DFT results

Task: estimate the PBEsol result for LiCaLuF6 [P3] (+1.6% uniaxial strain along [1-100]) (remark: doubtful).
Answer: hole effective mass (harmonic mean over directions) 8.851 mₑ